First-principles data

the gas-phase reaction Ta(OEt)5 + H2O → Ta(OH)(OEt)4 + EtOH; ωB97M(2)//PBE0-D3(BJ) (remark: not checked against measurements; the saddle lies below the separated products; the reactants first form a complex; the barrier from the reactants' complex may be much higher); single-step enthalpy barrier at 298 K from separated reactants: -16.0 kJ mol⁻¹
gas-phase reaction Ru(iPr-amd)3 + H2O → Ru(OH)(iPr-amd)2 + HiPr-amd, iPr-amd: N,N'-diisopropylacetamidinato; ωB97M(2)//PBE0-D3(BJ) (remark: not checked against measurements; the saddle lies below the separated products; the barrier from the reactants' complex may be much higher); single-step enthalpy barrier at 298 K from separated reactants: 64.4 kJ mol⁻¹
gas-phase reaction Al(CH3CH(CH2)CH3)2(acac) → Al(CH3CH(CH2)CH3)(acac)(CH3) + CH3CHCH2, acac: acetylacetonate; r2SCAN+rVV10//PBE0-D3(BJ) (remark: the same calculation in ωB97M-V missed its lab check on main-group barriers); activation enthalpy ΔH‡ at 298 K, one step: 221.9 kJ mol⁻¹
gas-phase reaction NbH5 + NH3 → NbH4(NH2) + H2; ωB97M(2)//ωB97M-V (remark: not checked against measurements; the reactants first form a complex; the barrier from the reactants' complex may be much higher); single-step enthalpy barrier at 298 K from separated reactants: -50.8 kJ mol⁻¹
the gas-phase reaction RuCp(dmpd) + NH3 → RuCp(NH2) + Hdmpd, dmpd: 2,4-dimethylpentadienyl; CCSD(T)//PBE0-D3(BJ) (remark: not checked against measurements; the saddle lies below the separated products; the barrier from the reactants' complex may be much higher); single-step enthalpy barrier at 298 K from separated reactants: 104.4 kJ mol⁻¹
the gas-phase reaction HfCl3(OMe) → HfHCl3 + HCHO; CCSD(T)//PBE0-D3(BJ) (remark: not checked against measurements; the saddle lies below the separated products); ΔH‡_298K for a single step: 258.1 kJ mol⁻¹
the gas-phase silylation NbF5 + SiHCl3 → Nb(SiCl3)F4 + HF; PBE0-D3(BJ)//ωB97X-D3(BJ) (remark: not checked against measurements); ΔH‡ (298 K, singlet path, vs. separated reactants): 154.3 kJ mol⁻¹
the gas-phase reaction Bi(OiPr)3 + NH3 → Bi(NH2)(OiPr)2 + iPrOH; ωB97M-V//PBE0-D3(BJ) (remark: not checked against measurements; the barrier from the reactants' complex may be much higher); single-step enthalpy barrier at 298 K from separated reactants: 47.9 kJ mol⁻¹; Δ‡G (one step, 298 K, 1 bar, from separated reactants): 89 kJ mol⁻¹; Δ‡G (one step, 500 K, 1 bar, from separated reactants): 119 kJ mol⁻¹; Δ‡G (one step, 700 K, 1 bar, from separated reactants): 148 kJ mol⁻¹
the gas-phase ligand exchange Ga(CH3)3 + SiH2Cl2 → Ga(CH3)2Cl + SiH2ClCH3; ωB97M-V//ωB97X-D3(BJ) (remark: not checked against measurements); ΔH‡ (298 K, singlet path, vs. separated reactants): 90.1 kJ mol⁻¹
gas-phase reaction TaCl4(NHEt) → TaHCl4 + HN=CHMe; ωB97M(2)//PBE0-D3(BJ) (remark: not checked against measurements; the saddle lies below the separated products); ΔH‡_298K for a single step: 156.3 kJ mol⁻¹
the gas-phase reaction Si(tBu)F3 → SiHF3 + Me2C=CH2; PBE0-D3(BJ) (remark: not checked against measurements); ΔH‡_298K for a single step: 332.3 kJ mol⁻¹; ΔS^‡ for one step at 298 K, 1 bar: 3 J/(mol K)
gas-phase reaction Al(NEtMe)3 + H2O → Al(NEtMe)2(OH) + HNEtMe; ωB97M(2)//PBE0-D3(BJ) (remark: not checked against measurements; the reactants first form a complex; the barrier from the reactants' complex may be much higher); single-step enthalpy barrier at 298 K from separated reactants: -51.7 kJ mol⁻¹
gas-phase reaction Ti(C5Me5)(OMe)3 + HF → Ti(C5Me5)F(OMe)2 + MeOH; ωB97M(2)//PBE0-D3(BJ) (remark: not checked against measurements; the reactants first form a complex; the barrier from the reactants' complex may be much higher); single-step enthalpy barrier at 298 K from separated reactants: -26.6 kJ mol⁻¹
gas-phase reaction Ga(OtBu)3 + H2S → Ga(OtBu)2(SH) + tBuOH; PBE0-D3(BJ) (remark: not checked against measurements; the reactants first form a complex; the barrier from the reactants' complex may be much higher); single-step enthalpy barrier at 298 K from separated reactants: -32.7 kJ mol⁻¹; activation entropy ΔS‡ at 298 K and 1 bar, elementary step, referenced to the isolated reactants: -154 J/(mol K)
gas-phase reaction GaH2I → GaH + HI; r2SCAN-D4//PBE0-D3(BJ) (remark: not checked against measurements; the saddle lies below the separated products); ΔH‡_298K for a single step: 177.1 kJ mol⁻¹
gas-phase reaction Ru(Me-amd)2(CO)2 → RuH(Me-amd)(CO)2 + CH3NC(CH3)NCH2, Me-amd: N,N'-dimethylacetamidinate; RPBE//PBE0-D3(BJ) (remark: the same calculation in ωB97M-V missed its lab check on main-group barriers; the saddle lies below the separated products; a bond opens before this saddle, over an unknown barrier); activation enthalpy ΔH‡ at 298 K, one step: 115.5 kJ mol⁻¹